First-principles data

Hf2ZrTiN4 (C2/m), -3% biaxial strain in the (100) plane by r2SCAN → lattice constant a 10.72 Å, unit-cell edge length b 3.075 Å, cell parameter along the c axis 5.327 Å, calculated density 10.58 g/cc, mean nearest-neighbour distance 2.187 Å, smallest first-neighbour distance of titanium 2.195 Å
Ca₂Ni₂Cu intermetallic (Immm, orthorhombic) by SevenNet-l3i5 (machine-learned potential) → volume per atom 18.5 Å³ per atom